## TiN(100) (clean surface), surface Ti atom (bonded to 5 N, and to O of the adsorbate; 0.1 Å above the adsorbate-free surface's top heavy atom) beside reacted SOCl2 (split into OS (on Ti) and 2 × Cl (on Ti)), surface coverage 0.86 nm⁻²
RPBE ΔSCF on r2SCAN+rVV10 geometries results
remark: its lab check passed, but had no case like this; its calibration, in a metal, may not carry over; other products may be lower
core-level Ti 2p3/2 binding energy (from the Fermi level, calibrated to one measured line): 455.29 eV